Calculated properties

When the reaction [C7H5O2]* + HfCl4 → Cl* + [C7H5O2]HfCl3 at a full inhibitor layer of benzoic acid (bound by PhCOOH + NH2* → C7H5O2* + NH3; 4.3 per nm²) on amorphous Si₃N₄ with 4.3×10¹⁴ cm⁻² NH₂ and 4.3×10¹⁴ cm⁻² NH (lateral cell area: 1.16 nm²) is calculated with HSE06-D3(BJ)//r2SCAN+rVV10 (remark: not checked against measurements; a higher saddle may lie on the way; its edge-sharing tetrahedra may be unusually reactive; one patch of a glass that a learned potential made; the slab has a lower form), the apparent barrier (transition state vs. separated reactants) is 2.25 eV and the transition-state energy relative to the adsorbed state is 2.76 eV.
We ran binary-encounter-Bethe (BEB) theory on Hartree-Fock orbitals with an ωB97M-V threshold on gaseous CoCl2Br (name: bromodichlorocobalt) (remark: not checked against measurements; Hartree-Fock's electronic state may differ from DFT's) and found that its maximum total electron ionization cross section σ_max is 12.0 Å² and its incident electron energy at maximum ionization cross section is 72 eV.
When the gas-phase reaction Bi(iPr)3 → Bi(iPr)2 + iPr is calculated with a collision-limit estimate on CCSD(T)//PBE0-D3(BJ) (remark: not checked against measurements), the log10 of an upper bound on the high-pressure rate constant in s⁻¹ at 200 °C is -1.0, the log10 of an upper bound on the high-pressure rate constant in s⁻¹ at 300 °C is 2.7 and the log10 of an upper bound on the high-pressure rate constant in s⁻¹ at 400 °C is 5.3.
We ran r2SCAN+rVV10 on the reaction SiH2Cl2(g) → SiH2Cl* + Cl* (dissociative adsorption) at the two atoms of one dimer (bare Si and bare Si) on Si(001)-2×1 with H background coverage around the reaction site and one Sn atom just beneath that site (2.36 nm² slab cell) and found that its ZPE shift of the forward reaction barrier, from the adsorbed state is -0.01 eV, its zero-point energy correction to the transition-state energy relative to the separated reactants is 0.00 eV, its ΔZPE_ads before reaction is 0.01 eV and its ZPE correction to the reaction energy, separated reactants → product is 0.02 eV.
We ran ωB97M-V//ωB97X-D3(BJ) on the gas-phase dissociative ionization e⁻ + Cr(acac)2 → Cr(acac) + acac⁺ (rearranged) + 2 e⁻ (acac: acetylacetonato) (remark: not checked against measurements) and found that its thermochemical reaction threshold ΔE(0 K) is 13.66 eV.
We ran ωB97X-D3(BJ) on the activated complex through which HfI₄ and Si₂H₆ exchange ligands in the gas phase to form HfHI₃ and SiH₃SiH₂I (reaction path with 2S+1 = 1) and found that its Hf-I distance (breaking bond) is 2.84 Å, its Mayer bond index of the breaking Hf···I bond is 0.66, its Si-H distance (breaking bond) is 1.65 Å, its Mayer bond index of the breaking Si···H bond is 0.45, its Hf-H distance (forming bond) is 1.96 Å and its Mayer bond order of the forming Hf-H bond is 0.41.
We ran r2SCAN+rVV10 on the reaction Hf(NMe2)4 → C8H23HfN4* + H* (by C-H scission; Hf(NMe2)4 = tetrakis(dimethylamido)hafnium) at a full inhibitor layer of pyridine (bound by pyridine → pyridine*; 2.5 per nm²), less one molecule per cell, on pristine Ru(0001) (lateral cell area: 1.57 nm²) (remark: other bonds change too; the inhibitors move aside, over an unknown barrier) and found that its d_TS(C–H), reacting atoms is 1.51 Å, its d_TS(H–Ru), reacting atoms is 1.66 Å and its d_TS(C–Ru), reacting atoms is 2.24 Å.
We ran DFT-r2SCAN on an O atom (bonded to 1 In, 1 Ga and 1 Zn; 3.77 Å from the defect) at an O vacancy (charge 0; the missing O was bonded to 2 In, 1 Ga and 1 Zn; nearest metals In at 1.8 Å, In at 1.9 Å, Ga at 2.2 Å, Zn at 2.5 Å and Ga at 3.6 Å) in amorphous In-Ga-Zn-O (In:Ga:Zn = 1:3:2) (remark: not checked against measurements; a learned potential made the glass; with the core hole its sign may differ) and found that its initial-state O 1s core-level binding energy shift relative to the O average in the defect-free film is -0.37 eV and its O 1s BE shift (initial state only, same atom, defective minus pristine) is -0.23 eV.
We ran PBE0-D3(BJ)//ωB97X-D3(BJ) on dissociative electron capture by CF₃CH=CHF in the gas phase to give CF₃CCHF⁻ and atomic hydrogen (parent molecule: (E)-1,3,3,3-tetrafluoropropene) (remark: not checked against measurements) and found that its thermochemical reaction threshold ΔE(0 K) is 2.33 eV.
When the gas-phase reaction BF3(SMe2) → BF3 + Me2S is calculated with PBE0-D3(BJ) (remark: this method missed its lab check), the bond dissociation enthalpy (BDE) at 298 K is 46.3 kJ mol⁻¹ and the molar reaction entropy Δ_rS_m at 298 K and 1 bar is 150 J/(mol K).
We ran r2SCAN+rVV10 on the band of the O-C stretch of CH3 bonded to O (the 2nd highest in wavenumber of 3 such; one mode per cell) at the reacting site after the step O-H* + Hf(OMe)4 → O-Hf(OMe)3* + MeOH on Q³ α-cristobalite SiO₂(101) surface (4.9 SiOH nm⁻²) (lateral cell size 1.6 nm²) (remark: such values missed their lab check in r2SCAN+rVV10; the product may have lower forms) and found that its harmonic vibrational wavenumber ν̃ is 1111 cm^-1.
We ran DFT-HSE06 on the (Si_Al–Hᵢ) defect complex in alpha-Al₂O₃ (charge +1, spin 1/2, about C1 symmetry, nucleus: O with 1 Si at 1.84 Å, 3 Al at 1.91 to 2.01 Å and 1 H at 2.06 Å, 2.06 Å from the atom with the most spin) (remark: this charge is never the stable one) and found that its ¹⁷O A-tensor eigenvalue of smallest magnitude is -34.8 MHz, its ¹⁷O principal hyperfine coupling constant (middle by magnitude) is -34.9 MHz, its ¹⁷O HFC principal value A_ii (greatest in magnitude) is -58.1 MHz and its core contribution to the ¹⁷O Fermi contact term is 5.44 MHz.
We ran PBEsol on HSE06 geometries on B on C's site next to B on C's site in 4H-SiC (space group P63mc) (4H polytype, charge +1, spin 1/2, on the quasi-cubic site of C and the quasi-cubic site of C, about C1 symmetry, nucleus: C with 4 Si at 1.88 to 1.90 Å, 3.24 Å from the atom with the most spin) (remark: probably depends on the cell's size) and found that its A_iso(¹³C) is 1.98 MHz, its anisotropic ¹³C HFC A_aniso (A∥ = A_iso + 2A_aniso) is 3.61 MHz and its Voronoi spin population of the atom is 0.032 electrons.
When a C dangling bond (backed by three Si) with added NH2 near the interface of SiO2 on the polar faces of 4H-SiC (0.9 Å into the 4H-SiC from interface 2, the C face, (000-1), of 4H-SiC against SiO2) is calculated with HISS (remark: one site in one model; a lower structure may be missing; the same calculation in HSE06 missed its lab check), the position of the +1/0 charge transition level relative to the valence-band maximum of 4H-SiC is 0.80 eV.
When an O atom (bonded to 2 In and 2 Zn; 2.52 Å from the defect) at an O vacancy (charge 0; the missing O was bonded to 2 In and 2 Zn; nearest metals In at 1.4 Å, Zn at 1.8 Å, Zn at 2.6 Å, In at 2.6 Å and Zn at 3.1 Å) in amorphous In-Ga-Zn-O (In:Ga:Zn = 5:1:3) is calculated with LAK on r2SCAN geometries (remark: such values missed their lab check; a learned potential made the glass; the sign means little, as η is near 1), the ¹⁷O quadrupolar coupling constant C_Q is 1.89 MHz.
When V_O–2H complex near the interface of a-HfO₂ on a-In₃GaZn₂O₈ (0.0 angstroms inside the HfO₂ (amorphous) from interface 2) is calculated with DFT-r2SCAN (remark: one site in one model; one charge is only metastable; the glass itself may hold the carrier; the passivant doesn't stay bonded at the defect; a nearby site is lower; a lower state of another sort isn't counted; includes a wider rearrangement of the stack; the same calculation in HSE06 missed its lab check), the ε(+4/+2) − E_VBM, a-In₃GaZn₂O₈ is 1.50 eV.
We ran DFT-r2SCAN on polar orthorhombic (Pca21) HfO2 ((111) film at +2% biaxial strain) (remark: not checked against measurements) and found that its lattice constant a is 5.299 Å, its b-axis lattice parameter is 5.071 Å and its c-axis lattice constant is 5.091 Å.
We ran ωB97X-D3(BJ) on gaseous SiEtF⁺ (doublet, cation of: ethylfluorosilicon) and found that its central atom–ligand distance d(Si–C) is 1.891 Å, its internuclear separation R(Si–F) is 1.559 Å and its C–Si–F angle is 113 deg.
We ran ωB97M-V//ωB97X-D3(BJ) on gaseous Zr(NH2)3(NMe2) (name: triamido(dimethylamido)zirconium) (remark: not checked against measurements) and found that its vertical ionisation energy (VIE) is 8.02 eV and its IP_ad is 7.10 eV.
We ran DFT-r2SCAN on In-substituted wurtzite GaN (8.33% cation-site substitution) ((0001) film, equibiaxial strain -2%, one SQS realization, cell contents Ga₄₄In₄N₄₈) (remark: not checked against measurements) and found that its squared thickness-mode coupling factor k_t² is 0.8 %.
We ran B3LYP-D4/C-PCM on the transition state in the aqueous cleavage of the Si-O bond of Si(CH3)3-OSi(OH)3 (a cluster model of a silylated oxide or low-k film) by water (helped by HF) (3 further explicit waters, etchant at 1 mol/L, direct path with no adduct; at this point: Si-O forms, Si-O breaks and H transfer) and found that its Si–O distance to the leaving group is 2.363 Å, its absolute value of the imaginary frequency is 67 cm^-1, its Si-O distance (forming bond) is 1.896 Å and its attack angle relative to the bond to the leaving group is 176 deg.
We ran PBE0-D3(BJ)//ωB97X-D3(BJ) on gaseous PtCl (name: platinum monochloride) (remark: not checked against measurements) and found that its vertical ionisation energy (VIE) is 9.58 eV.
When slip by [010] on (001) in cubic RhSi (space group P2₁3) (interlayer distance across the slip plane: 1.43 Å) is calculated with RPBE on r2SCAN geometries (remark: not checked against measurements), the unstable stacking fault energy γ_usf with relaxation only normal to the slip plane is 965 mJ/m².
We ran r2SCAN on r2SCAN+rVV10 geometries on a C atom (bonded to 3 H and C) of intact adsorbed acetic acid on bare GaAs (110) substrate (surface coverage 0.74 nm⁻²) and found that its Bader charge on C in the ground state is 0.05 e, its q_Bader(C) with the core hole (hole charge included) is -1.14 e and its ΔN_Bader of the adsorbate (core-hole state minus ground state, overestimates charge transfer) is 0.19.